Simulation summary

r²SCAN molecular dynamics gives the recoil ejection of GeCl from the surface of clean Ge(100)-p(2×2) buckled-dimer surface after addition of 3.1 HCl per nm² (GeCl with 3 Ge-Ge bonds to the surface given 6.964 eV of translational energy straight out along the normal, its Ge starting 2.03 Å under the highest atom, single run in a 1.28 nm² cell at 0 K) a maximum atomic displacement in the slab as the GeCl clears the surface of 1.43 angstrom. r²SCAN molecular dynamics gives the recoil ejection of MgCl from the surface of initially bare MgO(100), with O replaced by 2 Cl at 0.7 per nm² (15.18 eV outward normal kick, whole MgCl moiety with shared ligands, anchored by 4 Mg-O and 3 Cl-Mg bonds, Mg 2.45 Å below the highest atom, 1.41 nm² cell, 0 K, 1 trajectory) a maximum atomic displacement in the slab as the MgCl clears the surface of 0.79 angstrom. r²SCAN molecular dynamics predicts that the recoil ejection of AlCl from the surface of Cl/Al(100) at a coverage of 6.3 atoms/nm² (kick along the outward normal to the group fragment of 1 Al and 1 Cl as a whole with ligands that it shared with its neighbours, which has 7 Al-Al and 1 Cl-Al bonds to the surface and whose Al lies 5.03 Å below the highest atom, 1.27 nm² cell at 0 K, one trajectory after a recoil of 4.885 eV) has a largest displacement in the slab (as the fragment of 1 Al and 1 Cl comes clear) of 1.37 Å.